{"formula": "Si", "case": "substitutional S dopant adjacent to O in an interstitial position, defect charge of +2", "xc": "r²SCAN", "remark": "such values missed their lab check; one k-point can split like atoms by about 0.3 eV; the frozen core may make Si's shifts 10 to 20% too large", "initial-state EB(defective) − EB(pristine) for Si 2p, averaged over 2 atoms 3.8 Å from the defect center [eV]": 0.29, "ΔEB(Si 2p) w.r.t. perfect bulk (initial-state approx., 1 atom, 4.5 Å from defect center) [eV]": 0.62, "Si 2p binding energy shift from the defect-free crystal in the initial-state approximation, for one atom 4.7 Å from the defect centre (lower value of 2 site types at this distance) [eV]": 0.29, "Si 2p BE shift vs. defect-free bulk in the initial-state approximation (single atom 4.7 Å from the defect centre, higher-valued of 2 environments at this distance) [eV]": 0.65, "ΔEB(Si 2p) w.r.t. perfect bulk (initial-state approx., 1 atom, 5.1 Å from defect center) [eV]": 0.57}
{"formula": "sinoite (N2OSi2)", "case": "Sb-on-Si substitution, defect charge of -1", "xc": "r²SCAN", "remark": "such values missed their lab check", "ΔEB(Si 2p) w.r.t. perfect bulk (initial-state approx., 1 atom, 3.5 Å from defect center) [eV]": -0.69, "ΔEB(N 1s) w.r.t. perfect bulk (initial-state approx., 1 atom, 3.5 Å from defect center) [eV]": -0.69, "ΔEB(N 1s) w.r.t. perfect bulk (initial-state approx., 1 atom, 3.9 Å from defect center) [eV]": -0.93}
{"formula": "4H-CSi", "case": "P-on-C substitution adjacent to N in an interstitial position, 4H, q = 0, C site (4 × Si at 1.88–1.90 Å)", "xc": "r²SCAN", "remark": "such values missed their lab check; the frozen core may make Si's shifts 10 to 20% too large", "ΔEB(Si 2p) w.r.t. perfect bulk (initial-state approx., 1 atom, 3.7 Å from defect center) [eV]": -0.27, "ΔEB(Si 2p) w.r.t. perfect bulk (initial-state approx., 1 atom, 4.0 Å from defect center) [eV]": -0.25, "ΔEB(Si 2p) w.r.t. perfect bulk (initial-state approx., 1 atom, 4.3 Å from defect center) [eV]": 0.02, "ΔEB(Si 2p) w.r.t. perfect bulk (initial-state approx., 1 atom, 5.1 Å from defect center) [eV]": -0.24}
{"formula": "alpha-quartz O2Si", "sg": "#154", "case": "As-on-Si substitution adjacent to a vacancy on the O sublattice, defect charge of -1", "xc": "r²SCAN", "remark": "such values missed their lab check; the frozen core may make Si's shifts 10 to 20% too large", "ΔEB(Si 2p) w.r.t. perfect bulk (initial-state approx., 1 atom, 2.1 Å from defect center) [eV]": -1.85, "ΔEB(Si 2p) w.r.t. perfect bulk (initial-state approx., 1 atom, 3.3 Å from defect center) [eV]": -0.87, "ΔEB(Si 2p) w.r.t. perfect bulk (initial-state approx., 1 atom, 3.6 Å from defect center) [eV]": -0.88, "Si 2p binding energy shift from the defect-free crystal in the initial-state approximation, for one atom 3.9 Å from the defect centre (lower value of 2 site types at this distance) [eV]": -1.76, "Si 2p BE shift vs. defect-free bulk in the initial-state approximation (single atom 3.9 Å from the defect centre, higher-valued of 2 environments at this distance) [eV]": -0.74}
{"formula": "β-N4Si3", "case": "Si-on-N antisite defect adjacent to a Si-on-N antisite defect, 0 charge state, on the 3-fold coordinated N site (N–Si = 1.73 Å)", "xc": "r²SCAN", "remark": "such values missed their lab check; the frozen core may make Si's shifts 10 to 20% too large", "initial-state EB(defective) − EB(pristine) for Si 2p, averaged over 2 atoms 1.1 Å from the defect center [eV]": -3.54, "initial-state EB(defective) − EB(pristine) for Si 2p, averaged over 6 atoms 2.6 Å from the defect center [eV]": -0.70, "ΔEB(Si 2p) w.r.t. perfect bulk (initial-state approx., 1 atom, 4.7 Å from defect center) [eV]": 0.25}